Task: estimate the HSE06 hybrid DFT result for a tetragonal SrZrO3(001) slab (SrO-terminated, with ZrO2 beneath, from the bulk band edges).
Answer: ionization potential 5.05 eV

Q: What does r2SCAN meta-GGA give for a calcium titanate-type MgAl2O4(100) slab (MgAl2O4-terminated, with MgAl2O4 beneath, from the bulk band edges)?
A: The electron affinity (EA) is 0.40 eV.

Task: estimate the r2SCAN+rVV10 result for BaSr3Ir (space group Pmn21).
Answer: interlayer spacing in the crystal 7.46 Å and shortest interatomic distance between layers 4.34 Å

Q: What does r2SCAN with HSE06 band edges give for Ba3(VO)2(PO4)4 (space group P-1) (remark: only lower bounds)?
A: The n-type doping limit below the CBM is 0.04 eV.

Task: estimate the r2SCAN+rVV10 with HSE06 band edges result for a Va_Mg center in MgCd4S5 (space group R3m) (remark: further charges may be stable).
Answer: transition level ε(2−/−) measured from the VBM 1.30 eV and transition level ε(2−/−) measured down from the CBM 1.09 eV

Task: estimate the r2SCAN with HSE06 band edges result for a Va_Ag center in chalcopyrite AgGaSe2 (Δμ at the growth limit of lowest defect ΔHf).
Answer: formation energy at the VBM for charge state +1 1.22 eV, formation energy at the VBM for charge state 0 0.67 eV and formation energy at the VBM for charge state -1 0.72 eV

Q: What does r2SCAN meta-GGA give for a Sc3Zn5(101) slab (space group I4/mmm) (terminated by half a plane of Sc, with Zn and Sc beneath)?
A: The γ_surf is 1.50 J/m^2.

Task: estimate the r2SCAN meta-GGA result for the (112) surface of Pt2HfSi (space group Cmcm) (ending in PtSi over PtHf).
Answer: surface relaxation Δz of the outer Si atoms (relative to the slab center, outward positive) 0.04 Å and surface relaxation Δz of the outer Pt atoms (relative to the slab center, outward positive) -0.23 Å

Q: What does r2SCAN+rVV10 give for a tetragonal CsPb2Cl5(101) slab (space group I4/mcm) (terminated by half a plane of Cl, with Cl and Pb beneath)?
A: The theoretical surface electronic gap is 4.21 eV.

Q: What does r2SCAN meta-GGA give for a La2Au3Ga4Al(001) slab (space group P-4m2) (terminated by half a plane of La, with Ga beneath)?
A: The WF is 2.53 eV.

Q: What does r2SCAN+rVV10 give for the random-alloy phase of CdGeP1.792As0.208 (space group I-42d)?
A: The enthalpy of mixing is 1.7 meV/atom, the ΔH_mix/[x(1 − x)] is 0.036 eV per shared site, the mass density is 4.73 g/cc and the deviation from Vegard's law, (V − V_Vegard)/V_Vegard is 0.0 %.

Q: What does DD-RSH-CAM give for a N_O center in Rb2In2(Te4O10)(TeO3)2 (space group P-1) (lattice site 2i, frac. coords [0.23, 0.57, 0.73])?
A: The transition level ε(2+/3+) measured from the VBM is 1.64 eV, the transition level ε(2+/3+) measured down from the CBM is 4.09 eV, the transition level ε(−/0) measured from the VBM is 2.43 eV and the transition level ε(−/0) measured down from the CBM is 3.31 eV.

Q: What does r2SCAN meta-GGA give for a EuCu2Sn2(40-1) slab (space group C2/m) (Cu-terminated, with EuSn2 beneath)?
A: The on-site magnetic moment μ of the outermost Eu atoms is 6.83 μ_B.

Q: What does r2SCAN+rVV10 give for the (0001) surface of Nb3Cl8 (space group P-3m1) (ending in Cl over 3 Cl)?
A: The surface relaxation Δz of the outer Cl atoms (relative to the slab center, outward positive) is 0.02 Å.

Q: What does DD-RSH-CAM give for N on O's site in anorthite (CaAl2Si2O8) (space group P-1) (site 2i at 0.01 0.07 0.33)?
A: The transition level ε(2+/3+) measured from the VBM is 2.65 eV, the transition level ε(2+/3+) measured down from the CBM is 6.83 eV, the transition level ε(−/0) measured from the VBM is 5.42 eV and the transition level ε(−/0) measured down from the CBM is 4.05 eV.

Task: estimate the r2SCAN with HSE06 band edges result for a P_Ge center in Ge3Si13 (space group P1) (lattice site 1a (0 0 0), growth environment most favourable for its incorporation) (remark: further charges may be stable).
Answer: defect formation energy with EF halfway between the VBM and CBM 0.31 eV

Task: estimate the r2SCAN meta-GGA result for the random-alloy phase of In0.123Sc0.877N (space group Fm-3m).
Answer: enthalpy of formation -1.89 eV per atom

Q: What does r2SCAN meta-GGA give for a SrCuV2O7(100) slab (space group Pnma) (O-terminated, with O and V beneath)?
A: The surface relaxation Δz of the outer O atoms (relative to the slab center, outward positive) is -0.12 Å.

Task: estimate the r2SCAN+rVV10 with HSE06 band edges result for Mn on B's site in h-BN (space group P63/mmc).
Answer: transition level ε(0/+) measured from the VBM 2.19 eV, transition level ε(0/+) measured down from the CBM 3.33 eV, transition level ε(−/0) measured from the VBM 3.53 eV, transition level ε(−/0) measured down from the CBM 1.99 eV, transition level ε(2−/−) measured from the VBM 5.34 eV and transition level ε(2−/−) measured down from the CBM 0.17 eV

Q: What does r2SCAN meta-GGA give for an YScAl2(100) slab (space group P4/mmm) (terminated by half a plane of Al, with YSc beneath)?
A: The WF is 3.90 eV.

Task: estimate the r2SCAN meta-GGA result for a LaMoO4F(001) slab (space group C2/m) (O-terminated, with Mo beneath, from the bulk band edges).
Answer: ionization potential 8.94 eV

Task: estimate the r2SCAN meta-GGA result for a monoclinic LaPO4(001) slab (O-terminated, with 2 O beneath).
Answer: surface relaxation Δz of the outer O atoms (relative to the slab center, outward positive) -0.05 Å

Task: estimate the r2SCAN+rVV10 result for a CuMnTe4(10-1) slab (space group P2/m) (terminated by half a plane of Cu, with Te beneath).
Answer: on-site magnetic moment μ of the outermost Mn atoms 3.44 μ_B

Task: estimate the HSE06 hybrid DFT result for a NaMn2H2Si3BO11(01-1) slab (space group P-1) (O-terminated, with H (out of HO), O, H, O (out of HO) and SiO beneath, from the bulk band edges).
Answer: electron affinity (EA) 2.85 eV